Computed values

monoclinic BiRuSe (No. 14) by r2SCAN → net magnetic moment μ 0.0 μB/atom
monoclinic Br3INb (No. 12) by r2SCAN → net magnetic moment μ 0.0 μB/atom
orthorhombic Hf2O7Yb3 (No. 36) by HSE06 → net magnetic moment μ 0.0 μB/atom
MgBe2Cl6 (P-4n2) by PBE → net magnetic moment μ 0.0 μB/atom